At the r2SCAN+rVV10, without spin-orbit coupling, averaged at 300 K, over all directions level, Ac3CuSiSe7 (space group #173) shows an average hole effective mass of 2.63 m₀. At the r2SCAN+rVV10, averaged at 300 K level, ordered Ge0.875Si0.125O2 (space group #65) shows an average hole effective mass of 1.61 m₀. According to r2SCAN+rVV10, without spin-orbit coupling, averaged at 300 K, over all directions, Na3Pr2YO6 (space group #12) has an average hole effective mass of 4.74 m₀. According to r2SCAN+rVV10, averaged at 300 K, Mg7O6(OH)F (space group P-3m1) has an average hole effective mass of 3.23 m₀. According to r2SCAN+rVV10, averaged at 300 K, TlGaF6 (space group R-3) has an average hole effective mass of 4.07 m₀. According to r2SCAN+rVV10, without spin-orbit coupling, averaged at 300 K, over all directions, Cs2AgYF6 (space group #225) has an average hole effective mass of 4.27 m₀. According to r2SCAN+rVV10, without spin-orbit coupling, averaged at 300 K, over all directions, TlGeCl3 (space group #33) has an average hole effective mass of 0.62 m₀. According to r2SCAN, averaged at 300 K, over all directions, Li2BaGeS4 (space group I-42m) has an average hole effective mass of 1.09 m₀. According to r2SCAN+rVV10, averaged at 300 K, Li2HgCl4 (space group #74) has an average hole effective mass of 1.55 m₀. At the r2SCAN+rVV10, without spin-orbit coupling, averaged at 300 K, over all directions level, Cs2AgScF6 (space group #225) shows an average hole effective mass of 4.41 m₀. At the r2SCAN, averaged at 300 K, over all directions level, HgBeS2 (space group #122) shows an average hole effective mass of 0.90 m₀. At the r2SCAN, averaged at 300 K, over all directions level, LiCu2Mg2Be2Al3S10 (space group P21) shows an average hole effective mass of 4.91 m₀. At the r2SCAN+rVV10, without spin-orbit coupling, averaged at 300 K, over all directions level, Be3TeSe2 (space group Cmc21) shows an average hole effective mass of 0.72 m₀. According to r2SCAN+rVV10, averaged at 300 K, Li2TeO4 (space group #60) has an average hole effective mass of 2.79 m₀. According to r2SCAN+rVV10, without spin-orbit coupling, averaged at 300 K, over all directions, Ba4Hf3O9F2 (space group #129) has an average hole effective mass of 1.80 m₀. According to r2SCAN, averaged at 300 K, over all directions, 8H-SiC (space group P63mc) has an average hole effective mass of 1.24 m₀. Experiment gives SiC (phase not stated) a hole mass of 1 m_e.